Computed values

With r2SCAN, we obtain for an extra Rh atom in amorphous W2N (relaxed from the largest voids, mean over sites) (remark: not checked against measurements; a learned potential made the glass; the glass settled further at some sites) an E_sol vs. bulk Rh of -0.21 eV.
With ωB97M-V//r2SCAN+rVV10, we obtain for H2S adsorbed on the fluorinated α-Al2O3(0001) surface with a bridging F density of 15.3 nm⁻² (undissociated, 0.73 molecules/nm²) (remark: not checked against measurements) an adsorption energy (negative if bound) of -0.16 eV.
With r2SCAN on r2SCAN+rVV10 geometries, we obtain for a Zr atom (in C11H24N3Zr; bonded to 3 N and 5 C, and to O of the surface) of reacted ZrCp(NMe2)3 (turned into C11H24N3Zr (with H from the slab, on O)) on non-crystalline SiO2 carrying 4.1 OH per nm² of surface (coverage 0.69 × 10¹⁴ cm⁻²) (remark: one small patch, and a learned potential made the glass; the surface is metastable, as it has a lower form; other products may be lower) a Bader atomic charge q(Zr) in the electronic ground state of 2.35 e, a q_Bader(Zr) with the core hole (hole charge included) of 2.25 e and a Bader electrons gained by the adsorbate upon core-hole creation (overestimates the charge transfer) of 0.12.
With r2SCAN on r2SCAN+rVV10 geometries, we obtain for a surface O atom (bonded to H, Ga and In; 0.1 Å below the adsorbate-free surface's top heavy atom) beside reacted HF (split into F (on In and Zn) and H (on O)) on bare amorphous InGaZnO4 (coverage 0.86 per nm²) (remark: one small patch, and a learned potential made the glass; other products may be lower) a Bader atomic charge q(O) in the electronic ground state of -1.27 e and a q_Bader(O) with the core hole (hole charge included) of -0.78 e.